Computed values

Task: estimate the B2GP-PLYP-D3(BJ)//ωB97X-D3(BJ) result for the splitting of a free IrOF<sub>3</sub> molecule into neutral IrOF<sub>2</sub> and F fragments (remark: not checked against measurements).
Answer: D_0 2.98 eV

Task: estimate the LAK on r2SCAN geometries result for an O atom (bonded to 1 In and 2 Ga; 3.98 Å from the defect) at an O vacancy holding one H (charge +1; as H on metal; the missing O was bonded to 1 Ga and 3 Zn; nearest metals Ga at 1.7 Å, Zn at 2.1 Å, Zn at 2.1 Å, Zn at 2.3 Å and Ga at 3.0 Å) in amorphous InGaZnO_x (In/Ga/Zn molar ratio 1/3/2) (remark: such values missed their lab check; a learned potential made the glass).
Answer: ¹⁷O quadrupole coupling constant (C_Q) 4.54 MHz

Task: estimate the DLPNO-CCSD(T)/CBS//B3LYP-D4 plus ωB97M-V/SMD solvation result for Si–C bond hydrolysis of the low-k SiCOH model cluster SiF<sub>3</sub>-CH<sub>3</sub> in liquid water (2 additional explicit water molecules, pure water, associative mechanism) (remark: this method missed its lab check; the change with temperature is unreliable).
Answer: log10(k<sub>Eyring</sub>/s⁻¹) per bond at 80 °C in pure water -14.3 and log10(k<sub>Eyring</sub>/s⁻¹) per bond at 160 °C in pure water -11.0

Task: estimate the r2SCAN+rVV10 result for the reaction Al* + 3 F* + 2 HNMe2(g) → Al vacancy + AlF(NMe2)2(g) + 2 HF(g) at a top Al atom (originally bonded to 2 O and 2 F) on amorphous Al<sub>2</sub>O<sub>3</sub> (7.2 F nm⁻²) (surface unit cell of 1.11 nm²) (remark: this method missed its lab check on which materials etch; one patch of a glass that a learned potential made; the surface is metastable, as it has a lower form).
Answer: energy of the overall reaction per atom removed 5.33 eV

Q: What does ωB97X-D3(BJ) give for gaseous Ir(allyl)2⁻ (singlet, anion of: bis(allyl)iridium)?
A: The shortest Ir–C bond length (central atom to ligand) is 2.065 angstrom, the longest Ir–C distance from the central atom to a ligand is 2.152 angstrom and the allyl-Ir-allyl angle is 179 degrees.

Task: estimate the PBEsol result for an anatase TiO<sub>2</sub>/HfO<sub>2</sub> (001) superlattice (layer thicknesses of 1 and 1 cation planes, stress-free C2 structure) (remark: not checked against measurements).
Answer: calculated VBM–CBM gap 2.56 eV

Q: What does r²SCAN give for one added water molecule (whole or as two hydroxyls) in amorphous Ga-Zn oxide (Ga:Zn = 2:1) (at a site beside a void where it rests at charge 0 as two hydroxyls, with O bonded to Ga at 1.87 Å, Zn at 2.12 Å, and O bonded to Ga at 1.92 Å, Zn at 2.05 Å, Zn at 2.16 Å, Fermi level at the conduction band minimum, against water vapour) (remark: a learned potential made the glass; not checked against measurements, and a related check on crystals missed; without dispersion; one site in one model; includes a lasting rearrangement of the glass)?
A: The defect formation energy, q = 0 is -1.15 eV.

Task: estimate the RPBE at r2SCAN's lattice result for the H<sub>i</sub>-In<sub>Si</sub> associate in silicon (Si) (charge 0, C1 but nearly Cs symmetry, local vibrational mode: the highest of 2, mainly a stretch of Si-H) (remark: rough, as the stretch pulls hard on its neighbours).
Answer: harmonic mode frequency ω (64-site supercell, Brillouin zone sampled at one point) 2171 1/cm

Q: What does HSE06 give for V<sub>O</sub> in A-type lanthanum oxide (minimum-energy configuration at every charge state) (remark: the supercell may bias an open shell's anisotropy; not checked against measurements)?
A: The formation energy change ΔE<sub>form</sub> at the VBM for defect charge +1 and a -1.5% hydrostatic change in cell volume is 49 meV, the formation energy change ΔE<sub>form</sub> at the VBM for defect charge +1 and a +1.5% hydrostatic change in cell volume is -55 meV, the strain-induced shift in formation energy under -2% in-plane biaxial strain on (001), q = +1, E<sub>F</sub> = E<sub>VBM</sub> is 172 meV, the strain-induced shift in formation energy under +2% in-plane biaxial strain on (001), q = +1, E<sub>F</sub> = E<sub>VBM</sub> is -64 meV, the ΔE<sub>f</sub> (q = +1, E<sub>F</sub> = E<sub>VBM</sub>) at -1% strain under uniaxial stress along [100] is 46 meV and the ΔE<sub>f</sub> (q = +1, E<sub>F</sub> = E<sub>VBM</sub>) at +1% strain under uniaxial stress along [100] is 6 meV.

Q: What does r2SCAN+rVV10 give for the reaction EtI → I* + C2H5* (EtI = iodoethane) on amorphous HfO<sub>2</sub> surface with an OH density of 6.7 nm⁻² (1.19 nm² surface unit cell) (remark: one patch of a glass that a learned potential made)?
A: The d(C–O) of the new bond in the product is 1.45 angstrom and the d(I–Hf) of the new bond in the product is 3.12 angstrom.

Task: estimate the PBEsol result for Mg<sub>2</sub>Ni<sub>3</sub>P (space group R-3m) (remark: not checked against measurements).
Answer: square of the intraband plasma energy along the a axis 13.3 eV² and squared Drude plasma frequency (ħω_p)² along c 48.4 eV²

Task: estimate the HSE06 ΔSCF on r2SCAN+rVV10 geometries result for a C atom (in C2H5O; bonded to 3 H and C) of reacted EtOH (split into C2H5O (on Ga) and H (on N)) on bare, unpassivated (10-10) GaN (adsorbate coverage of 1.01 per nm²) (remark: its lab check passed, but had no case like this; other products may be lower).
Answer: C 1s XPS binding energy referred to the vacuum level of the surface before adsorption and calibrated to a single measured peak 289.43 eV

Q: What does r2SCAN-D4//PBE0-D3(BJ) give for the gas-phase reaction AlH2(NEt2) → AlH(NEt2) + H (remark: not checked against measurements)?
A: The bond strength as the dissociation enthalpy at T = 298 K is 339.5 kJ mol⁻¹.

Task: estimate the ωB97X-D3(BJ) result for gaseous Mg(thd)⁻ (singlet, anion of: (2,2,6,6-tetramethyl-3,5-heptanedionato)magnesium).
Answer: Mg–O distance (center to ligand) 2.104 angstrom and O–Mg–O valence angle 81 degrees

Task: estimate the LDA result for the 8-formula-unit perovskite SrHfO<sub>3</sub> cell containing 1 Y in place of Hf and 1 H on interstitial sites (lowest-energy config. found, stress = 0, SG P1, pseudocubic a ≤ b ≤ c) (remark: not checked against measurements; includes local shifts around the defects).
Answer: mean Hf polar displacement along the a axis 0.014 angstrom, average polar displacement of Hf along b 0.006 angstrom, mean Hf polar displacement ⟨u<sub>c</sub>⟩ 0.006 angstrom and polarization estimated from nominal ionic charges 2.2 μC cm⁻²

Q: What does rev-vdW-DF2 give for an ordered monolayer of the phosphonic acid C8H19O3P (R-PO(OH)2 → RPO3H* + ½ H2, R = octyl) on clean Ir(111) (2-molecule cell, 4.49 molecules/nm²) (remark: this kind of calculation missed its lab check; such changes were mostly too negative)?
A: The overlayer-induced change in work function ΔW is -2.43 eV.

Task: estimate the HSE06 on r2SCAN geometries result for glide on (111) with slip vector 1/6[11-2] in beryllium selenide (BeSe) (space group F-43m) (glide set) (remark: not checked against measurements).
Answer: unstable stacking fault energy γ<sub>usf</sub> with relaxation only normal to the slip plane 1018 mJ/m² and generalised stacking fault energy at complete slip, with relaxation restricted to the normal direction 36.8 mJ/m²

Q: What does B2GP-PLYP-D3(BJ)//ωB97X-D3(BJ) give for the gas-phase dissociation Mo(tBu)Cl5 → Mo(tBu)Cl4 + Cl (remark: not checked against measurements; the neutral has a lower form)?
A: The D_0 is 1.64 eV.

Task: estimate the HSE06 result for oxygen vacancy with incorporated fluorine near the interface between amorphous Al<sub>2</sub>O<sub>3</sub> and the amorphous In<sub>3</sub>GaZn<sub>2</sub>O<sub>8</sub> beneath it (d<sub>int</sub> = 1.3 Å (in a-In<sub>3</sub>GaZn<sub>2</sub>O<sub>8</sub>, from interface #1)) (remark: one site in one model; a nearby site is lower; a lower state of another sort isn't counted; a lower structure may be missing; not checked against measurements).
Answer: binding energy versus interstitial F 5.9 Å into amorphous In<sub>3</sub>GaZn<sub>2</sub>O<sub>8</sub>, positive if bound, p-type limit with E<sub>F</sub> at the a-In<sub>3</sub>GaZn<sub>2</sub>O<sub>8</sub> VBM 1.34 eV, energy to release F to an interstitial site 5.9 Å into amorphous In<sub>3</sub>GaZn<sub>2</sub>O<sub>8</sub>, Fermi level at mid-gap of amorphous In<sub>3</sub>GaZn<sub>2</sub>O<sub>8</sub> 1.34 eV and F binding energy relative to interstitial F 5.9 Å into a-In<sub>3</sub>GaZn<sub>2</sub>O<sub>8</sub>, positive if bound, E<sub>F</sub> at the CBM of a-In<sub>3</sub>GaZn<sub>2</sub>O<sub>8</sub> 1.34 eV

Task: estimate the transition-state theory on rev-vdW-DF2//r2SCAN+rVV10 result for the etch step (*O)3ZrF + HCl(g) → (*O)2ZrClF···*OH (HCl adding across the Zr-O back bond; Zr in place of the reacting Si atom) on α-cristobalite SiO2(101) with 4.9 single silanols per nm² (1.63 nm² cell) (remark: r2SCAN+rVV10 missed its lab check on barriers).
Answer: base-10 logarithm of the reaction rate in s⁻¹ per unoccupied site, starting from the gaseous reactant at 1 Torr and 250 °C 4.3 and base-10 logarithm of the reaction rate in s⁻¹ per unoccupied site, starting from the gaseous reactant at 1 Torr and 600 °C 3.6

Task: estimate the HSE06 on r2SCAN geometries result for an O atom (bonded to 2 In and 1 Ga at 1.88 to 2.16 Å) in a-InGaO (In:Ga = 2:1) (defect-free, melt-quenched sample 1) (remark: such values missed their lab check; a learned potential made the glass).
Answer: ¹⁷O quadrupole coupling constant (C_Q) 5.53 MHz

Q: What does r2SCAN+rVV10 give for the reaction Cl* + SiMe3* → SiMe3Cl (ligand's removal by a reducing agent's fragment; following SiMe3Cl → SiMe3* + Cl*; the grafted Si is bonded to three Cu of the surface) on clean Cu(111) (surface cell area 0.88 nm²)?
A: The ZPE correction to E<sub>a</sub> is 0.00 eV and the ZPE contribution to the reaction energy, taken to the separated products is 0.01 eV.

Q: What does HSE06 (relaxed in HSE06) give for substitutional N at the O site in amorphous InGaZnO<sub>4</sub> (relative to half a molecule each of N<sub>2</sub> and O<sub>2</sub>, electron chemical potential at the CBM, O site originally bonded to In at 2.05, 2.06 and 2.12 Å) (remark: a learned potential made the glass; not checked against measurements, and a related check on crystals missed; one site in one model)?
A: The defect formation energy, q = 0 is 4.63 eV and the defect formation energy, q = -1 is 3.99 eV.

Task: estimate the r²SCAN result for a freestanding NW (wire axis ∥ [100], D = 0.48 nm) of PtAl (space group P2<sub>1</sub>3) (6 atoms/cell, cell formula Al<sub>3</sub>Pt<sub>3</sub>) (remark: partly reconstructed from the ideal cut).
Answer: mean change in bond length after relaxation, relative to the as-cut structure -3.2 % and maximum internuclear distance across the wire 2.4 angstrom

Task: estimate the optB88-vdW//rev-vdW-DF2 result for CH<sub>3</sub>C(CH<sub>2</sub>)CH<sub>2</sub> adsorbed on the Al/Sc-terminated Al<sub>3</sub>Sc(111) surface (remark: the same calculation in rev-vdW-DF2 missed its lab check).
Answer: formation energy relative to CH<sub>4</sub>(g) and H<sub>2</sub>(g) 2.86 eV

Task: estimate the ωB97M-V/SMD//B3LYP-D4 result for aqueous-phase scission of the silicon–carbon bond in Si(NH<sub>2</sub>)<sub>3</sub>-CH<sub>2</sub>SiH<sub>3</sub> (a molecular model for SiCN) by the HF<sub>2</sub>⁻ ion (microsolvated by 3 extra waters, 1 mol/L etchant, associative route) (remark: this method missed its lab check; probably overstates the barrier, as another protonated group would leave first).
Answer: contribution of the gas-phase electronic energy to Δ‡G at T = 25 °C -18.4 kJ mol⁻¹, solvation contribution to the Gibbs free energy of activation (implicit solvent, 25 °C) 147.4 kJ mol⁻¹, ΔZPVE term in ΔG‡ (25 °C) -9.7 kJ mol⁻¹, ΔH<sub>therm</sub> contribution to ΔG‡(25 °C) 0.4 kJ mol⁻¹ and −TΔS‡ at 25 °C -2.0 kJ mol⁻¹

Task: estimate the r²SCAN result for copper volume diffusion in crystalline fcc aluminum (remark: this method missed its lab check).
Answer: Cu_Al–V_Al pair migration barrier 0.65 eV

Q: What does r2SCAN+rVV10//rev-vdW-DF2 give for the surface reaction Mo(OH)F<sub>4</sub>_ads → MoF<sub>4</sub>_ads + OH_ads over Mo(110) (remark: this method puts whole depositions too far uphill)?
A: The Δ<sub>r</sub>E for separately adsorbed species is -0.55 eV.

Q: What does HSE06 give for Ga on Hf's site near the interface of amorphous HfO2 on amorphous InGaZn4O7 (0.7 Å into the amorphous HfO2 from interface 1, at a site bonded to 5 O) (remark: one site in one model; a metastable level; this method missed its lab check)?
A: The (0/-1) charge transition level above the a-InGaZn<sub>4</sub>O<sub>7</sub> VBM is 1.07 eV, the (0/-1) charge transition level below the CBM of amorphous InGaZn<sub>4</sub>O<sub>7</sub> is 1.40 eV, the (0/-1) charge transition level above the a-HfO<sub>2</sub> VBM is 0.80 eV and the (0/-1) charge transition level below the CBM of amorphous HfO<sub>2</sub> is 4.76 eV.

Q: What does r²SCAN give for wurtzite GaN containing 8.33 at.% lutetium relative to total cations (cell and ions relaxed to zero stress, single Ga<sub>44</sub>Lu<sub>4</sub>N<sub>48</sub> SQS cell) (remark: not checked against measurements)?
A: The kt2 (electromechanical coupling) is 2.7 %.

Task: estimate the ωB97X-D3(BJ) result for the first-order saddle point on the gas-phase potential energy surface for WCl<sub>5</sub> + Si(CH<sub>3</sub>)(OSiH<sub>3</sub>)<sub>3</sub> → W(CH<sub>3</sub>)Cl<sub>4</sub> + SiCl(OSiH<sub>3</sub>)<sub>3</sub> (doublet path; second reactant: a molecular model of a methyl; surface modeled: a low-k organosilicate).
Answer: imag. freq. (abs. value) 113 1/cm, q<sub>Hirshfeld</sub> (first reactant fragment) -0.15 e and N<sub>α</sub> − N<sub>β</sub> on the first reactant fragment 0.99

Q: What does scalar-relativistic ωB97M-V give for a single gas-phase pair of neutral F and Ca atoms (lowest-energy electronic solution found, head-on encounter, energy as E<sub>CM</sub>) (remark: not checked against measurements)?
A: The minimum interatomic separation R<sub>min</sub> in a collision at 1 eV is 1.392 angstrom, the minimum interatomic separation R<sub>min</sub> in a collision at 3 eV is 1.339 angstrom, the minimum interatomic separation R<sub>min</sub> in a collision at 10 eV is 1.209 angstrom, the minimum interatomic separation R<sub>min</sub> in a collision at 30 eV is 1.006 angstrom, the minimum interatomic separation R<sub>min</sub> in a collision at 100 eV is 0.766 angstrom and the minimum interatomic separation R<sub>min</sub> in a collision at 300 eV is 0.575 angstrom.